Calculated properties

ZnCd3Sb4P4 in P1, no. 1 / GGA-PBEsol / bulk modulus B0: 40 GPa
GeSi3 in P3m1, no. 156 / HISS+SOC / volume: 20.5 Å^3/atom
BaCaZn2Ge2 in P-3m1 / HSEsol / volume: 23.8 Å^3/atom
TiAl5 in C2/m, no. 12 / MACE-MPA-0 (machine-learned potential) / volume: 16.1 Å^3/atom